Q: What does PBEsol give for ZnCdSn2P3As (P1) (+1% biaxial strain in the (001) plane)?
A: The E_strain is 1.328 meV atom⁻¹ and the ⟨σ∥⟩ (tension positive) is 0.867 GPa.

Q: What does PET-OMat-S (machine-learned potential) give for Cu2HgPbS4 (I-42m) (+2% biaxial strain in the (001) plane)?
A: The E_strain is 2.975 meV atom⁻¹ and the ⟨σ∥⟩ (tension positive) is 1.027 GPa.

Q: What does r2SCAN+D3(BJ) give for RbNaMgO2 (C2/c) (-1.5% biaxial strain in the (001) plane)?
A: The E_strain is 2.428 meV atom⁻¹ and the ⟨σ∥⟩ (tension positive) is -1.692 GPa.

Q: What does PET-MAD-S 1.6 (machine-learned potential) give for Li2Hg2PSb (R3m) (-1% uniaxial strain along [1-100])?
A: The E_strain is 0.277 meV atom⁻¹ and the applied uniaxial stress (σ > 0 for tension) is -0.468 GPa.

Q: What does PBEsol give for SiO2 (C2221) (+1.5% uniaxial strain along [001])?
A: The E_strain is 0.421 meV atom⁻¹ and the applied uniaxial stress (σ > 0 for tension) is 0.568 GPa.

Q: What does PET-MAD-S 1.6 (machine-learned potential) give for tetragonal SrTiO3 (+2% uniaxial strain along [100])?
A: The E_strain is 3.925 meV atom⁻¹ and the applied uniaxial stress (σ > 0 for tension) is 5.255 GPa.

Q: What does Stillinger-Weber (force field) give for zinc-blende ZnSe (F-43m) (+1% uniaxial strain along [110], other dimensions held)?
A: The E_strain is 0.729 meV atom⁻¹ and the applied uniaxial stress (σ > 0 for tension) is 1.076 GPa.

Q: What does GAM give for ordered Hg0.5Zn0.5SnSb2 (I-4) (+4.5% shear strain between [110] and [001])?
A: The E_strain is 5.428 meV atom⁻¹ and the τ_shear is 1.050 GPa.

Task: estimate the PBEsol result for GeSiC (P3m1) (-2% uniaxial strain along [0001]) (remark: doubtful).
Answer: E_strain 3.839 meV atom⁻¹

Task: estimate the Tersoff (force field) result for ordered Ge0.125Si0.875 (P-43m) (-1.2% uniaxial strain along [111]).
Answer: E_strain 1.537 meV atom⁻¹ and applied uniaxial stress (σ > 0 for tension) -2.015 GPa

Q: What does r2SCAN give for stannite Cu2ZnGeSe4 (I-42m) (-3.6% uniaxial strain along [100], other dimensions held)?
A: The E_strain is 8.436 meV atom⁻¹ and the applied uniaxial stress (σ > 0 for tension) is -3.524 GPa.

Q: What does PBEsol give for InGaZnO4 (R3m) (-1.5% uniaxial strain along [1-100])?
A: The E_strain is 1.291 meV atom⁻¹ and the applied uniaxial stress (σ > 0 for tension) is -2.315 GPa.